Computed values

RPBE predicts that O diffusion along the Σ13 (431)[-111] symmetric tilt grain boundary in bcc Mo (remark: the same calculation in r2SCAN missed its lab check; the saddle lies below the minimum in this method, so it's no true barrier) has an activation energy in the easiest direction minus the bulk's of 0.82 eV and an activation energy in the easiest direction minus the bulk's, plus the segregation energy of -1.34 eV.

r2SCAN meta-GGA gives grain boundary self-diffusion along the (10-12)[1-210] symmetric tilt boundary in hcp Ru (remark: this method missed its lab check; may depend on the cell's width) an activation energy in the easiest direction minus the bulk's of -1.62 eV.

RPBE gives intergranular diffusion of S along the Σ9 (221)[1-10] symmetric tilt boundary in fcc Ag (remark: the same calculation in r2SCAN missed its lab check; may depend on the cell's width) an activation energy in the easiest direction minus the bulk's of -0.50 eV and an activation energy in the easiest direction minus the bulk's, plus the segregation energy of -0.85 eV.

RPBE gives intergranular diffusion of Ag along the Σ9 (221)[1-10] symmetric tilt boundary in fcc Au (remark: the same calculation in r2SCAN missed its lab check; may depend on the cell's width) an activation energy in the easiest direction minus the bulk's of -0.08 eV and an activation energy in the easiest direction minus the bulk's, plus the segregation energy of -0.11 eV.

RPBE predicts that intergranular diffusion of Cd along the Σ9 (221)[1-10] symmetric tilt boundary in fcc Cu (remark: the same calculation in r2SCAN missed its lab check; may depend on the cell's width) has an activation energy in the easiest direction minus the bulk's of -0.79 eV and an activation energy in the easiest direction minus the bulk's, plus the segregation energy of -1.17 eV.